DFT results

With r2SCAN+rVV10, we obtain for the (0 0 1) surface plane of TlAlI4 (thallium aluminum iodide) [P21/c, No. 14] (I-terminated, with I and TlAl beneath) a surface energy σ of 0.16 J/m^2.
With HSE06 hybrid DFT, we obtain for the orthorhombic HoFeO3(0 0 1) surface (O-terminated, with 2 O and Ho beneath, from the bulk band edges) (remark: 4f levels left out) an IP of 6.06 eV.
With PBE0, we obtain for Mg_Hf–Si_Hf in m-HfO2 (remark: some electrons of Mg_Hf–Si_Hf(-4) may be the host's own; Mg_Hf–Si_Hf(-4) may not be converged; some electrons of Si_Hf(-2) may be the host's own) an Eb ((Mg_Hf-Si_Hf)⁴⁻ formed from Mg_Hf²⁻ + Si_Hf²⁻, positive if bound) of -0.33 eV.
With r2SCAN with HSE06 band edges, we obtain for a V_Cu center in BaCu6Ge2S8 [Pbcm, No. 57] (site 8e at 0.44 0.59 0.55) a (0/1−) defect level above the top of the valence band of 0.09 eV and a (0/1−) defect level below the bottom of the conduction band of 2.00 eV.
Calculations on the HgCdSeS(01-18) surface [R3m, No. 160] (HgCdSeS-terminated, with HgCdSeS beneath, from the bulk band edges) with r2SCAN+rVV10 yield an E_vac − E_CBM of 5.39 eV.
With r2SCAN meta-GGA, we obtain for the BaSc4Si5O17(0 0 1) surface [P21/m, No. 11] (terminated by 2 O, with Ba (out of BaO2), 2 O, 2 Si, Sc2O2, 2 O, 2 O (out of BaO2) and Si beneath) an out-of-plane displacement of outer oxygen atoms (positive away from the slab centre) of -0.11 angstrom.
Calculations on a neutral V_Fe center in FeTaTe3 (iron tantalum telluride) [P21/m, No. 11] (Fe-rich) with r2SCAN+rVV10 yield an energy of formation of 0.54 eV.
Calculations on the (01-12) surface plane of Ca4RuO6 (calcium ruthenium oxide) [R-3c, No. 167] (terminated by a half layer of Ca, with O beneath, from the bulk band edges) with HSE06 hybrid DFT (remark: The ionisation energy lies outside the usual range, so it may be wrong) yield an E_vac − E_CBM of -0.67 eV.